Simulation summary

GGA-PBEsol run on AlIn3Se4 (Pm-3m), on the lattice of AlIn3Te4 finished: DOS near EF (about ±0.2 eV) = 0.550 states/eV per atom
r²SCAN run on In2Si (I4/mcm) finished: DOS near EF (about ±0.2 eV) = 0.381 states/eV per atom, Drude plasma energy ħω_p averaged over directions = 8.842 eV, ab-plane unscreened plasma frequency = 8.373 eV, ħω_p,c = 9.712 eV, (ρλ)_avg over directions = 8.175 10⁻¹⁶ Ω m², ab-plane ρ × λ = 8.893 10⁻¹⁶ Ω m²